* amorphous indium gallium zinc oxide with an atomic ratio of In:Ga:Zn = 2:2:1, O atom (bonded to 1 Ga and 2 Zn; 3.84 Å from the defect) at interstitial H (charge +1; as a hydroxyl; nearest metals Ga at 2.5 Å, Ga at 2.5 Å, In at 2.6 Å, Ga at 2.7 Å and In at 3.1 Å): HSE06 on r2SCAN geometries (remark: such values missed their lab check; a learned potential made the glass) ¹⁷O QCC (C_Q) 5.48 MHz
* CoSi (space group P213), free-standing 1.1 nm thick (100) film, 20 atomic layers, both faces Co/Si-terminated and cut 0.87 Å above the next Co/Si layer, 300 K, current along the less conductive in-plane <100> axis: PBEsol + non-self-consistent spin-orbit coupling on rescaled r2SCAN geometries (remark: not checked against measurements; functionals differ widely on its moments) conductance per unit width in the ballistic limit (Fermi energy shifted by -0.2 eV) 4.22 G₀/nm, conductance per unit width in the ballistic limit (Fermi energy shifted by -0.1 eV) 2.91 G₀/nm, conductance per unit width in the ballistic limit (Fermi energy shifted by +0.1 eV) 4.75 G₀/nm, conductance per unit width in the ballistic limit (Fermi energy shifted by +0.2 eV) 3.49 G₀/nm
* gaseous Mg(NMe2)2, name: bis(dimethylamido)magnesium: ωB97M-V without VV10//ωB97X-D3(BJ) (remark: not checked against measurements) rotationally averaged electronic polarisability in the static limit 14.4 Å^3
* InGaZnO₄ quenched into the amorphous state at 3 K ps⁻¹, In atom (bonded to 5 O; to 4 O without the defect; 2.39 Å from the defect) at interstitial H (charge -1; as a hydroxyl; nearest metals Ga at 2.4 Å, In at 2.4 Å, Zn at 2.4 Å, In at 2.7 Å and Ga at 3.4 Å): r2SCAN (remark: such values missed their lab check, which had only other elements; a learned potential made the glass; metals trap two of the electrons, and in HSE06 such forms are almost never as stable as charge +1; includes a lasting rearrangement of the glass) ¹¹⁵In NQCC (C_Q) -154 MHz, electric-field-gradient (EFG) asymmetry η 0.43